the reaction cyclo[C(CHC)CCCHCH]* → CCHCHC(C)CHC* on Ru(0001) by rev-vdW-DF2 -> d$_{TS}$(C–C) of the breaking bond 1.97 Å, absolute value of the transition-state imaginary frequency, frozen slab 235 cm^-1, net QTAIM charge on the adsorbate in the transition state -1.20 e, ΔE$_{ZPE}$‡ for the forward reaction -0.08 eV